With r²SCAN, we obtain for S at the Σ11 (113)[1-10] symmetric tilt grain boundary in fcc Au (most stable interstitial site, one solute atom per 0.71 nm²) (remark: this method missed its lab check) an energy change on moving the solute from a substitutional site in bulk Au to the segregation site of 0.28 eV.